Calculated properties

We ran r2SCAN on PtCu6Au [Fm-3m] and found that its calculated density is 12.61 g cm⁻³, its E_compound − E_competing phases is -5 meV atom⁻¹, its E_coh per atom is 4.17 eV/atom and its N(E_F) is 0.22 per eV per atom.
We ran r2SCAN on NbCuSi(013) [Pnma] and found that its surface energy γ is 2.24 J/m2.
When Cu2ZnBeTe4 [I-42m] is calculated with r²SCAN+rVV10, the compression modulus is 60 GPa.
We ran r2SCAN on Cr4CN3 [P-6m2] and found that its formation energy is -0.39 eV/atom.
We ran r2SCAN on Li3Mg2Pt3CdBi3 [I-4m2] and found that its calculated density is 10.33 g cm⁻³, its E_compound − E_competing phases is 159 meV atom⁻¹, its E_coh per atom is 3.20 eV/atom and its N(E_F) is 0.229 per eV per atom.
When Ta7Fe9Sb8 [F-43m] (double counting: fixed, bands: r2scan, kelvin: 600) is calculated with r²SCAN+DMFT at 600 K with a fixed double counting, the relative change in resistivity for a tenfold reduction in the assumed scattering rate is 7 %, the S²σ (paramagnetic, DMFT, T = 600 K) is 0.9 μW/(cm K²) and the κ_el (DMFT, PM phase, T = 600 K) is 0.3 W/m-K.
We ran r²SCAN, from the Fermi surface on HfZr5N5 [C2/m] and found that its average plasma frequency is 4.22 eV.
We ran PBEsol on CoBeB [Cmcm] and found that its magnetization M is 0.00 μB per atom.